We ran r2SCAN on Sc₂CuGa₂ in P4/mbm, no. 127 and found that its 3d orbital population per Sc atom (occupied states) is 1.8, its band center ε_3d − E_F of occupied Sc states is -1.43 eV, its 3d orbital population per Cu atom (occupied states) is 9.7, its band center ε_3d − E_F of occupied Cu states is -3.10 eV, its 4s orbital population per Ga atom (occupied states) is 1.2 and its band center ε_4s − E_F of occupied Ga states is -6.50 eV.
We ran r2SCAN on Ti₅Au₂Al in I4/mmm, no. 139 and found that its average Ti Bader charge is 0.72 e, its average Au Bader charge is -1.24 e and its average Al Bader charge is -1.13 e.
We ran r2SCAN on CrMn₂Co in Fm-3m, no. 225 and found that its small-sphere absorption in water over the 400–700 nm range is 8.4 μm²/μm³ and its small-sphere absorption in water over the 700–1350 nm range is 3.7 μm²/μm³.
We ran r2SCAN on Mg2Ag6In in P42/mnm and found that its theoretical band gap E_g is 0.00 eV.
We ran r2SCAN on NaTlF₄ in P3₁21, no. 152 and found that its energy above the hull (EAH) is 0.0 meV/atom, its energy of cohesion is 3.49 eV/atom, its theoretical density is 6.34 g/cc and its formation enthalpy with spin-orbit coupling is -2.351 eV/atom.
We ran HSE06 on Mg₂NbVO₆ in R3, no. 146 and found that its theoretical E_g (direct) is 2.95 eV.
We ran r2SCAN on Ba₄Am₃O₁₀ in I4/mmm, no. 139 and found that its magnetic moment is 0.88 μB per atom.
When Cs₂Ag₂SnS₄ in P4₂/mcm, no. 132 is calculated with r2SCAN+rVV10, the mean Bader basin volume V_Bader of Cs is 37.4 Å^3, the mean Bader basin volume V_Bader of Ag is 22.6 Å^3, the mean Bader basin volume V_Bader of Sn is 16.3 Å^3 and the mean Bader basin volume V_Bader of S is 31.5 Å^3.
We ran r2SCAN on 119Sn Mössbauer spectroscopy of AuCu3-type ThSn₃ and found that its tin isomer shift referenced to SnO₂ or CaSnO₃ is 2.36 mm/s, its QS(Sn) is -1.72 mm/s, its electric field gradient V_zz at Sn is 20.8 ×10²¹ V/m² and its η of the EFG at Sn is 0.00.
We ran r2SCAN on Ba₂CaLa in P4mm, no. 99 and found that its Ca atomic magnetic moment μ(Ca) is -0.07 μB and its La atomic magnetic moment μ(La) is 0.28 μB.
When BaCuZnSi₂ in I-4m2, no. 119 is calculated with r2SCAN, the mean Bader basin volume V_Bader of Ba is 23.7 Å^3, the mean Bader basin volume V_Bader of Cu is 16.0 Å^3, the mean Bader basin volume V_Bader of Zn is 15.7 Å^3 and the mean Bader basin volume V_Bader of Si is 21.2 Å^3.
We ran r2SCAN on PrB₄ in P4/mbm, no. 127 and found that its density of states at the Fermi energy is 0.091 per eV per atom.
When Sr₃PaO₆ in R-3, no. 148 is calculated with r2SCAN, the Drude plasma energy ħΩ_p is 0.56 eV, the RMS Fermi velocity is 0.64 ×10⁵ m/s, the resistivity–mean free path product (ρλ) is 103 ×10⁻¹⁶ Ω m², the minimum unscreened plasma frequency is 0.53 eV, the ħω_p (max) is 0.58 eV and the figure of merit ρλ along the optimal transport axis is 99.8 ×10⁻¹⁶ Ω m².
We ran r2SCAN with spin–orbit coupling on Ag₂MgSiTe₄ in I-42m, no. 121 and found that its spin splitting ΔE_VB is 1 meV, its linear-in-k valence-band spin-splitting parameter is 0.16 eV Å, its spin splitting of the conduction band is 0.00 meV and its spin-splitting coefficient α for conduction electrons is 0.08 eV Å.
We ran r2SCAN on Ag5In in C2/m and found that its 4d-projected local density of states at the Fermi level per eV per silver atom is 0.044, its 5s-projected local density of states at the Fermi level per eV per indium atom is 0.11 and its 5p-projected local density of states at the Fermi level per eV per indium atom is 0.54.
When TmCuSn in P6₃/mmc, no. 194 is calculated with r2SCAN, the small-sphere absorption in water over the 400–700 nm range is 20 μm²/μm³ and the small-sphere absorption in water over the 700–1350 nm range is 4.7 μm²/μm³.